DFT results

Task: estimate the HSE06 on r2SCAN+rVV10 geometries result for ZrO2 doped with 12.5% Ta (cation-site basis) in the polar orthorhombic Pca2_1 phase, with 3.12% cation vacancies (cation-site basis) as charge compensation (stress-free, one quasi-random Zr27Ta4O64 cell) (remark: not checked against measurements).
Answer: theoretical bandgap energy (counting any defect levels) 4.96 eV

Task: estimate the DFT (LDA) result for Ti-alloyed polar Pca2₁ HfO2 with Ti on 6.25% of cation sites (clamped to the polar phase's (001) plane at -3% biaxial strain, in its own lowest orientation, one quasi-random Hf30Ti2O64 cell) (remark: not checked against measurements).
Answer: theoretical bandgap energy (counting any defect levels) 3.01 eV

Task: estimate the HSE06 on r2SCAN+rVV10 geometries result for polar orthorhombic (Pca21) ZrO2 with Sr on 6.25% of the cation sites and compensating vacancies on 3.12% of the O sites (stress-free, one quasi-random Zr30Sr2O62 cell) (remark: not checked against measurements).
Answer: theoretical bandgap energy (counting any defect levels) 5.04 eV

Q: What does HSE06 on r2SCAN+rVV10 geometries give for tetragonal (P42/nmc) ZrO2:Lu with Lu at a cation-site fraction of 6.25% and compensating V_O at an O-site fraction of 1.56% (clamped to the polar phase's (111) plane at 0% biaxial strain, in its own lowest orientation, one quasi-random Zr30Lu2O63 cell) (remark: not checked against measurements)?
A: The theoretical bandgap energy (counting any defect levels) is 5.59 eV.

Q: What does HSE06 on r2SCAN+rVV10 geometries give for Mg-doped rocksalt GaN with 12.5% cation substitution and charge-compensating vacancies on 4.17% of the nitrogen sites (stress-free, one quasi-random Ga42Mg6N46 cell) (remark: this method missed its lab check)?
A: The theoretical bandgap energy (counting any defect levels) is 1.92 eV.

Task: estimate the DD-PBE0 on r2SCAN+rVV10 geometries result for Ruddlesden-Popper Sr3Hf2O7 ((001) film at 0% biaxial strain, space group Cmc21) (remark: not checked against measurements).
Answer: theoretical bandgap energy 6.51 eV

Task: estimate the DD-PBE0 on r2SCAN+rVV10 geometries result for rocksalt MgO with 2 Mg replaced by Be in a supercell of 16 formula units (one quasi-random cell, (001) film at -1% biaxial strain, space group P1) (remark: not checked against measurements).
Answer: theoretical bandgap energy 7.99 eV

Q: What does HSE06 on r2SCAN+rVV10 geometries give for Al-doped rutile TiO2 with 2 Al replacing Ti and 1 O vacancy per 8 formula units (lowest arrangement found, (101) film clamped to the lattice of MoO2, space group P1) (remark: not checked against measurements)?
A: The theoretical bandgap energy is 3.85 eV.